First-principles data

K₂NpPuTe₄ [No. 10] by r2SCAN+rVV10 → average volume per atom 37 Å^3/atom
VOBr2 [Immm] by HSE06 → theoretical band gap Eg 1.1 eV
SrCu₂GaSe₄ [No. 121] by r2SCAN → average QTAIM charge of Sr 1.53 e, average QTAIM charge of Cu 0.49 e, average QTAIM charge of Ga 1.07 e, average QTAIM charge of Se -0.90 e
SrNiCuIn [No. 160] by r2SCAN → modulus of elasticity in shear 24.8 GPa, Young's modulus E 65.0 GPa, Poisson ratio (ν) 0.31, crystal density 6.02 g/cm3, bulk modulus under hydrostatic loading 53.4 GPa, universal elastic anisotropy (AU) 1.7
Rh₆IrCu [No. 123], 193Ir Mössbauer spectrum by r2SCAN → isomeric shift of iridium referred to Ir metal 0.75 mm/s
LiNbTeO₆ [No. 146] by r2SCAN → density of states effective mass for electrons 1.5 m_e, electron effective density of states (Nc) at 300 K 4.4e+19 cm^-3, splitting between the lowest and second-lowest conduction bands 1.38 eV, effective mass of a hole (m*h) 4.0 m_e, mh* (DOS) 9.9 m_e, Nv at 300 K 7.8e+20 cm^-3
MoNiB [No. 11] by r2SCAN → ⟨ε2^inter⟩ (800–2500 nm) 45
Sc₃MnCu₂ [No. 123] by r2SCAN → volume dependence of the magnetic moment, ∂ln m/∂ln V 0.68, bulk modulus under hydrostatic loading 79.9 GPa
Ti₂MnPd [No. 123] by r2SCAN → bulk modulus B 183 GPa
La₃Rh₂Au₄ [No. 12] by r2SCAN → Vzz(Rh) 14.0 ×10²¹ V/m², EFG asymmetry parameter η at the Rh site 0.18
Sr₆Ag₅In [No. 71] by r2SCAN → average QTAIM atomic volume of Sr 21.6 Å^3, average QTAIM atomic volume of Ag 38.2 Å^3, average QTAIM atomic volume of In 43.1 Å^3
BaYZn₃CoO₇ [No. 36] by r2SCAN+U → Vzz(Ba) -4.87 ×10²¹ V/m², EFG asymmetry parameter η at the Ba site 0.55, unsigned quadrupole coupling constant (QCC) of Ba 27.8 MHz, highest pure quadrupole resonance frequency of barium 14.6 MHz, Vzz(Y) -2.20 ×10²¹ V/m², EFG asymmetry parameter η at the Y site 0.99